Calculated properties

Hf3ZrC4 [Pm-3m] | DFT (PBEsol) | electronic density of states near the Fermi level (within about 0.2 eV): 0.131 states/eV per atom